Simulation summary

| Crystal | Space group | Theory | Result |
|---|---|---|---|
| PdICl | P2$_{1}$/c, No. 14 | an independent-particle absorption spectrum (r²SCAN+rVV10, shifted to HSE06's gap) | optical absorption edge taken at α = 1 μm⁻¹ 1.79 eV; independent-particle electronic dielectric constant 8.86; difference in optical absorption threshold between polarizations 0.30 eV; theoretical blueshift of the optical absorption onset from the electronic band gap 0.01 eV |
| Cs$_{3}$Tl(TeO$_{3}$)$_{2}$ | P3m1, No. 156 | HSE06 with spin-orbit coupling | fraction of the CBM spin texture along a single axis (HSE06) 50 %; HSE06 spin-splitting energy ΔE at the CBM 16 meV; HSE06 split-off energy at the conduction band minimum 0.657 eV; HSE06 band-gap energy (SOC included) 2.84 eV; proportion of spin along one axis at the top of the valence band (HSE06 functional) 50 %; valence-band-edge spin splitting calculated with HSE06 5 meV |